{"compound": "(10-10) hexagonal Hf3Ti3Ge2Si surface", "space_group": "P-62m", "system": "12.1-Å-thick slab", "method": "vdW-DF3-opt2", "density of states within about 0.2 eV of the Fermi energy [states/eV per atom]": 0.915}